DFT results

non-crystalline Si3N4 functionalized with NH2 at 4.3 groups/nm² and NH at 4.3 groups/nm², surface N atom (bonded to H and Si, and to Si of the adsorbate; 0.2 Å below the adsorbate-free surface's top heavy atom) beside reacted SiF4 (split into F3Si (on N) and F (on Si)), surface concentration Γ = 0.86 nm⁻² by r2SCAN+rVV10 (remark: one small patch, and a learned potential made the glass; the surface is metastable, as it has a lower form; other products may be lower) -> bonded N–H distance 1.01 Å, bonded N–Si distance 1.73 Å, r(N_surf–Si_ads) 1.67 Å